r2SCAN run on Ir1 Mg3 Rh2 Y3 [P-62m], 193Ir Mössbauer spectroscopy finished: isomer shift against Ir metal (Ir) = 1.87 mm/s
r2SCAN run on Ga2 Ir1 Pt1 Sr1 [P4/nmm], 193Ir Mössbauer spectroscopy finished: isomer shift against Ir metal (Ir) = -0.23 mm/s
r2SCAN run on ScMgIr2Ga2 [P-3m1], 193Ir Mössbauer spectrum finished: isomer shift against Ir metal (Ir) = 0.41 mm/s
r2SCAN run on Ag1 Au2 Ba6 Ir1 [R3], 193Ir Mössbauer spectroscopy finished: isomer shift against Ir metal (Ir) = 3.09 mm/s